DFT results

| formula | symmetry | case | method | remark | result |
|---|---|---|---|---|---|
| ordered Ge₀.₅Si₀.₅O₂ | I-4, tetragonal | aluminum on the germanium site, on 1 of 5 sublattice sites | r2SCAN meta-GGA | - | substitution energy -0.93 eV |
| vanadium molybdenum carbide VMo₂C₂ | R-3m, rhombohedral | (11-20) facet, 5.9 Å thick film | r2SCAN+SOC | - | work function 4.06 eV |
| Cu₈Al intermetallic | - | (100)-oriented slab, film thickness ~8 Å, {110}-oriented with respect to the parent cubic axes, Ag in place of the outermost Cu | r2SCAN meta-GGA | doubtful | density of states within about 0.2 eV of the Fermi level 0.295 states/eV per atom |
| (110)-oriented CsCl-type TiRu surface | - | 12.9 Å thick film | r2SCAN meta-GGA | - | surface energy 2.79 J/m2 |
| beta-GaS | - | vanadium on the sulfur site, on 1 of 16 sublattice sites | r2SCAN+rVV10 | - | lattice constant a 3.578 Å; lattice constant c 15.07 Å; mean distance from the doped site to its 3 nearest neighbours 2.700 Å; change in volume per atom -2.956 % |
| Ba₂CuZn intermetallic | R3m, rhombohedral | (11-20) facet, 4.5 Å thick film | r2SCAN+SOC | doubtful: it includes the strain energy of another functional's geometry | surface energy 0.49 J/m2 |
| gadolinium telluride GdTe₃ | Cmcm, orthorhombic | freestanding sheet, 1L nanosheet | r2SCAN+D3(BJ) | - | largest spin moment on one atom 6.791 μB |
| Mg2B | P-3m1 | (11-20) surface, 6.3 Å film | MGGAC | - | work function 3.71 eV |
| Ga₆Te₄SeS | - | neutral sulfur-on-tellurium antisite (site 4 of 4) in a sheet, cell size N_atoms = 60 | r2SCAN+D4 | doubtful | ionization potential 5.59 eV |
| Mg₃Lu₄Co₂ intermetallic | P2/m, monoclinic | - | HSE06 hybrid DFT | - | calculated band gap 0.00 eV |
| AuSn₄ intermetallic | - | (010)-oriented slab, with a thickness of about 12 Å | HISS | - | calculated band gap 0.00 eV |
| (100)-oriented tetragonal CePdAl₃ surface | - | 8.5 Å thick film | r2SCAN meta-GGA | - | density of states within about 0.2 eV of the Fermi level 1.668 states/eV per atom |